Simulation summary

compound  space group  system  method  remark  result
NiAl2  P2_1/m, No. 11  +3.38% [100]/[010] shear strain  DFT (PBE)  -  mean distance to the nearest neighbour 2.491 Å; shortest distance from Ni to its first shell of neighbours 2.488 Å; longest distance from Ni to its first shell of neighbours 2.960 Å
SnGeSi10  Cm  -3.6% biaxial strain in the (010) plane, other dimensions held  DFT (PBE)  -  mean distance to the nearest neighbour 2.318 Å; shortest distance from Sn to its first shell of neighbours 2.477 Å; longest distance from Sn to its first shell of neighbours 2.508 Å
HfSTe  -  two-dimensional structure, isotropic in-plane strain of +1%  DFT (PBE)  -  mean distance to the nearest neighbour 2.673 Å; height between the outermost atoms 3.157 Å; shortest distance from Te to its first shell of neighbours 2.911 Å; longest distance from Te to its first shell of neighbours 2.911 Å
Na4SSe  P4/mmm, No. 123  (001) in-plane biaxial strain of +2%, no out-of-plane cell relaxation  DFT (PBEsol)  -  mean distance to the nearest neighbour 2.892 Å; shortest distance from Na to its first shell of neighbours 2.883 Å; longest distance from Na to its first shell of neighbours 3.411 Å
WMo3S4Se4  Pm, No. 6  (001) in-plane biaxial strain of -3%, no out-of-plane cell relaxation  PBE+D3(BJ)  -  mean distance to the nearest neighbour 2.423 Å; shortest distance from Se to its first shell of neighbours 2.504 Å; longest distance from Se to its first shell of neighbours 2.517 Å
Sr2ScSbO6  I4/m, No. 87  at the lattice parameters of Sr2GaSbO6  DFT (PBE)  -  mean distance to the nearest neighbour 2.106 Å; mean distance from the Sc site to its 6 nearest neighbours 2.063 Å
GeBi2Te4  -  sheet, -1% biaxial strain in its plane  DFT (PBEsol)  -  mean distance to the nearest neighbour 2.989 Å; height between the outermost atoms 11.22 Å; shortest distance from Ge to its first shell of neighbours 2.801 Å; longest distance from Ge to its first shell of neighbours 2.801 Å
Al2NP  R3m, No. 160  at the lattice parameters of Ga2NP  DFT (PBE)  -  mean distance to the nearest neighbour 2.083 Å; mean distance from the Al site to its first shell of neighbours 2.173 Å
PdAuSn8  C222, No. 21  (001) in-plane biaxial strain of +1.5%, no out-of-plane cell relaxation  DFT (PBEsol)  -  mean distance to the nearest neighbour 2.815 Å; shortest distance from Sn to its first shell of neighbours 2.805 Å; longest distance from Sn to its first shell of neighbours 3.097 Å
Be2YN2Cl  P-6m2, No. 187  (0001) in-plane biaxial strain of +1.6%, no out-of-plane cell relaxation  DFT (PBE)  -  mean distance to the nearest neighbour 2.035 Å; shortest distance from Y to its first shell of neighbours 2.390 Å; longest distance from Y to its first shell of neighbours 2.390 Å
PtS  P4_2/mmc, No. 131  (100) in-plane biaxial strain of +3%, no out-of-plane cell relaxation  DFT (PBEsol)  -  mean distance to the nearest neighbour 2.352 Å; shortest distance from Pt to its first shell of neighbours 2.348 Å; longest distance from Pt to its first shell of neighbours 2.364 Å
GaVS2Se2  P-4m2, No. 115  (001) in-plane biaxial strain of -4.5%, no out-of-plane cell relaxation  PBE+D3(BJ)  -  mean distance to the nearest neighbour 2.288 Å; shortest distance from Ga to its first shell of neighbours 2.379 Å; longest distance from Ga to its first shell of neighbours 2.379 Å
RhSn  P6_3/mmc, No. 194  at the lattice parameters of PtSn  DFT (PBE)  -  mean distance to the nearest neighbour 2.768 Å; mean distance from the Rh site to its 8 nearest neighbours 2.774 Å
BaCaNb2O6  Fm-3m  on the lattice of BaSrNb2O6  DFT (PBEsol)  -  mean distance to the nearest neighbour 2.193 Å; mean distance from the Ca site to its 12 nearest neighbours 2.864 Å
Sc3GaAl2N6  Cm, No. 8  +1.12% [100]/[001] shear strain  DFT (PBEsol)  -  mean distance to the nearest neighbour 1.956 Å; shortest distance from Sc to its first shell of neighbours 2.029 Å; longest distance from Sc to its first shell of neighbours 2.163 Å
Sn4SSe2Te  Pm, No. 6  at the lattice parameters of Ge4SSe2Te  rev-vdW-DF2  -  mean distance to the nearest neighbour 2.710 Å; mean distance from the Sn site to its first shell of neighbours 2.740 Å
Hg3Zn2SeTe4  R3m, No. 160  (0001) in-plane biaxial strain of -1.5%, no out-of-plane cell relaxation  DFT (PBEsol)  -  mean distance to the nearest neighbour 2.649 Å; shortest distance from Te to its first shell of neighbours 2.600 Å; longest distance from Te to its first shell of neighbours 2.764 Å
Hf2Ta3WC6  C2, No. 5  uniaxial strain ∥ [100]: +2%, transverse dimensions constant  DFT (PBE)  -  mean distance to the nearest neighbour 2.240 Å; shortest distance from C to its first shell of neighbours 2.223 Å; longest distance from C to its first shell of neighbours 2.302 Å
SnO2  -  sheet  r2SCAN meta-GGA  -  mean distance to the nearest neighbour 2.086 Å; height between the outermost atoms 1.974 Å; lattice constant a 3.183 Å; mean distance from the O site to its 3 nearest neighbours 2.086 Å
HfSiC2  R3m, No. 160  at the lattice parameters of TiSiC2  DFT (PBE)  -  mean distance to the nearest neighbour 1.902 Å; mean distance from the Hf site to its 4 nearest neighbours 2.068 Å
GeBi2Se2Te2  -  sheet, +1% uniaxial strain in its plane, at right angles to a shortest lattice vector  DFT (PBE)  -  mean distance to the nearest neighbour 2.950 Å; height between the outermost atoms 10.81 Å; shortest distance from Se to its first shell of neighbours 2.900 Å; longest distance from Se to its first shell of neighbours 3.298 Å; transverse strain in the plane -0.291 %
GaGeSbTe4  I-4m2, No. 119  at the lattice parameters of ScGeSbTe4  DFT (PBEsol)  -  mean distance to the nearest neighbour 2.934 Å; mean distance from the Ga site to its 6 nearest neighbours 2.942 Å
Ta2O5  Cmmm, No. 65  uniaxial strain ∥ [100]: +1.6%, transverse dimensions constant  r2SCAN meta-GGA  -  mean distance to the nearest neighbour 1.948 Å; shortest distance from O to its first shell of neighbours 1.912 Å; longest distance from O to its first shell of neighbours 2.207 Å
HfGa2  P6/mmm, No. 191  -  DFT (PBE)  doubtful  mean distance to the nearest neighbour 2.637 Å; lattice constant a 4.276 Å; lattice constant c 3.311 Å; mean distance from the Ga site to its 3 nearest neighbours 2.469 Å